Calculated properties

We ran SCAN+rVV10 on anti-ThCr2Si2-type La₂BiO₂ and found that its density of states within about 0.4 eV of the Fermi level is 0.150 states/eV per atom.

When Si6CSn3Ge2 (C2) is calculated with DFT (LDA), the density of states within about 0.4 eV of the Fermi level is 0.112 states/eV per atom.

When the point defect Cd(Cr) in CrRh₃ (Pm-3m) (site fraction 1/8) is calculated with DFT (r2SCAN), the density of states within about 0.4 eV of the Fermi level is 0.959 states/eV per atom, the spin polarisation near the Fermi level is 22.14 %, the net spin moment of the cell is 11.36 μB and the largest spin moment on one atom is 2.858 μB.

We ran DFT (r2SCAN) on Zr substituting for Ti in TiNi2Cu (Pmmn) (1 in 8) and found that its density of states within about 0.4 eV of the Fermi level is 0.527 states/eV per atom.

We ran r²SCAN+SOC on Zr2WSi2 (P4/mbm) and found that its density of states within about 0.4 eV of the Fermi level is 0.327 states/eV per atom.

We ran hybrid DFT (HSE06) on the point defect V(Ni) (q = 0) in NbNi₂ (I4/mmm) (27-site supercell) and found that its density of states within about 0.4 eV of the Fermi level is 0.399 states/eV per atom.

We ran hybrid DFT (HSE06) on the point defect Sr(Ba) in Ba₃Pt₄Sn₄ (I-42m) (site fraction 1/9) and found that its density of states within about 0.4 eV of the Fermi level is 0.526 states/eV per atom.

When the point defect V(C) (q = 0) in LaAl₂C₂ (P-3m1) (30-site supercell) is calculated with DFT-PBEsol, the density of states within about 0.4 eV of the Fermi level is 0.266 states/eV per atom.

When the point defect Hf(Mo) in A15 Mo₃Sn (Pm-3n) (site fraction 1/24) is calculated with DFT-PBEsol, the density of states within about 0.4 eV of the Fermi level is 0.559 states/eV per atom.

We ran DFT-PBEsol on the point defect Ag(Rh) in IrRh₂Co₄ (C2/m) (site fraction 1/10) and found that its density of states within about 0.4 eV of the Fermi level is 1.393 states/eV per atom, its spin polarisation near the Fermi level is -20.50 %, its net spin moment of the cell is 36.33 μB and its largest spin moment on one atom is 1.747 μB.

When the point defect Pt(Co) (q = 0) in Co₂Pt (I4/mmm) (27-site supercell) is calculated with hybrid DFT (HSE06) (remark: doubtful: the cells may be in different spin or electronic states, so their differences needn't come from the stated change), the density of states within about 0.4 eV of the Fermi level is 0.356 states/eV per atom, the spin polarisation near the Fermi level is -27.71 %, the net spin moment of the cell is 38.21 μB and the largest spin moment on one atom is 2.289 μB.

When the point defect Zn(Co) (site 1 of 6) in CoPd (P3m1) (5.56% Zn doping) is calculated with DFT (r2SCAN), the density of states within about 0.4 eV of the Fermi level is 0.874 states/eV per atom, the spin polarisation near the Fermi level is -55.39 %, the net spin moment of the cell is 37.74 μB and the largest spin moment on one atom is 2.088 μB.